Computed values

Calculations on Rb2C6O4Br2·2H2O in P21/c with hybrid DFT (HSE06) yield a calculated band gap of 2.30 eV.